Computed values

Within r²SCAN+rVV10, the reaction Ru(tmm)(CO)3 → Ru(tmm)(CO)2* + CO* (Ru(tmm)(CO)3 = tricarbonyl(trimethylenemethane)ruthenium) at a full inhibitor layer of pinacolborane (bound by HBpin → HBpin*; 2.2 per nm²) on clean TiN(100) (A = 1.78 nm² per cell) (remark: not checked against measurements) is found to have a reaction energy (from the separated reactants to the adsorbed products) of 0.58 eV.
Within transition-state theory on optB88-vdW//r²SCAN+rVV10, the reaction O-H* + Mn(iPr-amd)2 → O-Mn(iPr-amd)* + HiPr-amd (Mn(iPr-amd)2 = bis(N,N'-diisopropylacetamidinato)manganese) at a full inhibitor layer of (dimethylamino)trimethylsilane (bound by SiMe3(NMe2) + H* → SiC3H9* + C2H7N; 0.7 per nm²) on methylated a-SiO₂ (SiOCH model) with 2.8 Si-CH₃ and 1.4 OH per nm² (1.45 nm² supercell, gas pressure 10 Pa) (remark: not checked against measurements; from a constrained structure, not a true saddle; one patch of a glass that a learned potential made; the slab may have a lower form; with estimated vibrations) is found to have a Arrhenius activation energy of the reaction from the adsorbed state (250 °C) of 0.29 eV, a log10 of the rate constant of the reaction from the adsorbed state in s⁻¹ (250 °C) of 6.5, a log10 of the reverse rate constant in s⁻¹ (250 °C) of 2.8 and a log10 of the forward rate per site in s⁻¹, ignoring the reverse reaction (250 °C) of 3.1.